With DFT-r2SCAN, we obtain for MgHfF6 (space group R-3) a mean electron mass of 13.00 electron masses.